Computed values

* Rb2ScInBr6 (R-3): r2SCAN crystal density 3.660 g/cm^3, mean distance to the closest neighbouring atom 2.878 Å, unit-cell parameter a 8.275 Å, lattice constant c 18.59 Å, avg. NN distance at the Rb site (6 neighbors) 3.571 Å
* NaBrF2 (P63/mmc, No. 194): r2SCAN crystal density 3.235 g/cm^3, mean distance to the closest neighbouring atom 2.088 Å, unit-cell parameter a 3.765 Å, lattice constant c 11.78 Å, avg. NN distance at the Na site (6 neighbors) 2.374 Å
* BaSrGaGe (Amm2, No. 38): r2SCAN crystal density 4.693 g/cm^3, mean distance to the closest neighbouring atom 3.017 Å, unit-cell parameter a 4.342 Å, b-axis lattice constant 4.823 Å, lattice constant c 12.41 Å, avg. NN distance at the Ga site (2 neighbors) 2.651 Å
* Al2ZnGeO6 (R3, No. 146): HSE06 crystal density 5.265 g/cm^3, mean distance to the closest neighbouring atom 1.872 Å, unit-cell parameter a 4.876 Å, lattice constant c 13.23 Å, avg. NN distance at the Al site (6 neighbors) 1.922 Å
* Ba2PbS3 (P-3m1, No. 164): r2SCAN crystal density 5.179 g/cm^3, mean distance to the closest neighbouring atom 3.118 Å, unit-cell parameter a 4.448 Å, lattice constant c 10.82 Å, avg. NN distance at the Ba site (6 neighbors) 3.174 Å
* ordered Ge0.8Sn0.2Te (R-3m, No. 166): r2SCAN crystal density 6.282 g/cm^3, mean distance to the closest neighbouring atom 3.011 Å, unit-cell parameter a 4.273 Å, lattice constant c 52.52 Å, avg. NN distance at the Ge site (6 neighbors) 2.997 Å
* ZrW3B4 (Pmm2, No. 25): r2SCAN crystal density 12.92 g/cm^3, mean distance to the closest neighbouring atom 2.102 Å, unit-cell parameter a 3.120 Å, b-axis lattice constant 3.226 Å, lattice constant c 8.759 Å, avg. NN distance at the Zr site (7 neighbors) 2.485 Å
* Rh2Sn3Pb (Fmm2, No. 42): r2SCAN crystal density 10.47 g/cm^3, mean distance to the closest neighbouring atom 2.806 Å, unit-cell parameter a 5.778 Å, b-axis lattice constant 9.279 Å, lattice constant c 9.100 Å, avg. NN distance at the Pb site (15 neighbors) 3.274 Å
* ordered Ta0.5Nb0.5N (P-6, No. 174): r2SCAN crystal density 11.00 g/cm^3, mean distance to the closest neighbouring atom 2.090 Å, unit-cell parameter a 5.214 Å, lattice constant c 5.809 Å, d_avg (Nb site to first-shell neighbours) 2.114 Å
* GaAl2As3 (Cmc21, No. 36): r2SCAN crystal density 4.221 g/cm^3, mean distance to the closest neighbouring atom 2.454 Å, unit-cell parameter a 4.003 Å, b-axis lattice constant 20.79 Å, lattice constant c 6.590 Å, avg. NN distance at the As site (4 neighbors) 2.457 Å
* Ba3Y (P-6m2): PBEsol crystal density 4.447 g/cm^3, mean distance to the closest neighbouring atom 3.868 Å, unit-cell parameter a 4.044 Å, lattice constant c 13.21 Å, avg. NN distance at the Y site (12 neighbors) 3.927 Å
* Zr3Hf3Ge2Si (P-62m): r2SCAN crystal density 9.223 g/cm^3, mean distance to the closest neighbouring atom 2.774 Å, unit-cell parameter a 7.333 Å, lattice constant c 3.799 Å, average distance from Hf to its 12 nearest neighbors 3.035 Å
* Pt5GeSi3 (Amm2, No. 38): r2SCAN crystal density 13.36 g/cm^3, mean distance to the closest neighbouring atom 2.379 Å, unit-cell parameter a 3.579 Å, b-axis lattice constant 12.92 Å, lattice constant c 6.084 Å, avg. NN distance at the Ge site (12 neighbors) 2.780 Å
* Ta3Be2 (P4/mbm, No. 127): PBEsol crystal density 13.47 g/cm^3, mean distance to the closest neighbouring atom 2.358 Å, unit-cell parameter a 6.459 Å, lattice constant c 3.315 Å, d_avg (Be site to first-shell neighbours) 2.081 Å [experiment: density = 13.27 g/cm³ (X-ray density), a = 6.5, c = 3.32 Å (U3Si2 type)]
* Na2CdGeSe2S2 (C2, No. 5): PBEsol crystal density 4.222 g/cm^3, mean distance to the closest neighbouring atom 2.498 Å, unit-cell parameter a 9.538 Å, b-axis lattice constant 7.501 Å, lattice constant c 6.570 Å, lattice angle β of the conventional cell 130.7 °
* InSbS3 (Cmc21, No. 36): r²SCAN+D3(BJ) crystal density 4.662 g/cm^3, mean distance to the closest neighbouring atom 2.583 Å, unit-cell parameter a 3.783 Å, b-axis lattice constant 19.02 Å, lattice constant c 6.590 Å, d_avg (S site to first-shell neighbours) 2.728 Å